{"formula": "Sn on Ga's site with added H near the interface of amorphous HfO2 on amorphous InGaZnO4", "case": "1.2 Å into the amorphous InGaZnO4 from interface 1", "xc": "HISS", "remark": "one site in one model; shallow levels aren't counted; includes a wider rearrangement of the stack", "thermodynamically stable charge state for all Fermi levels in the gap of amorphous InGaZnO4 [e]": 2}
{"formula": "substitutional gallium (Ga_Al) near the interface in an amorphous Al2O3-on-InGaZnO4 stack, both layers amorphous", "case": "4.9 Å into the amorphous Al2O3 from interface 2, at a site bonded to 5 O", "xc": "r2SCAN meta-GGA", "remark": "one site in one model; shallow levels aren't counted", "thermodynamically stable charge state for all Fermi levels in the gap of amorphous InGaZnO4 [e]": 0.00}
{"formula": "complex of one oxygen vacancy and 2 hydrogen atoms near the a-SiO2/a-InGaZnO4 interface", "case": "2.2 Å into the amorphous InGaZnO4 from interface 2", "xc": "HSE06 hybrid DFT", "remark": "one site in one model; shallow levels aren't counted; the passivant doesn't stay bonded at the defect; a nearby site is lower; a lower state of another sort isn't counted; includes a wider rearrangement of the stack", "thermodynamically stable charge state for all Fermi levels in the gap of amorphous InGaZnO4 [e]": 4}